Simulation summary

[PBEsol] tetragonal barium gold rhodium phosphide (BaAuRhP2) (space group I-4m2): elastic modulus C33 = 86.58 GPa, elastic modulus C44 = 27.50 GPa, Voigt-Reuss-Hill Poisson ratio ν_VRH = 0.349, longitudinal acoustic velocity (polycrystalline average) = 3.584 km s⁻¹, polycrystalline shear wave velocity = 1.724 km s⁻¹, Debye characteristic temperature from elastic data = 211.0 K
[non-SCC DFTB+LJ (tight binding)] 3R-MoS2 (space group R3m), +3% shear strain between [1-100] and [0001] (remark: doubtful): conduction-band effective mass = 0.85 m_e [lab value: MoS2 (P63/mmc): electron mass 0.85 m_e (approximate, electron-doped surface layer, density of order 1e13 cm-2, ARPES)]
[SOGGA] tetragonal intermetallic Mn3CoIn4 (space group P4/mmm): average volume per atom = 15.8 Å^3/atom
[PBEsol] triclinic WV2SiGe5 (space group P1): calculated VBM–CBM gap = 0.00 eV